Hg₃ZnSe₂Te₂ [Pm], neutral V_Zn defect, 32-atom cell / PBEsol / calculated HOMO-LUMO gap: 0.000 eV
CoPd₇ [C2/m], Fe_Co defect, 1 in 4 / r2SCAN+rVV10 / average DOS within approximately ±0.4 eV of the Fermi level: 0.993 states/eV per atom / spin polarization near the Fermi level: -34.70 % / net spin magnetic moment per cell: 20.02 Bohr magnetons / maximum local spin moment: 3.605 Bohr magnetons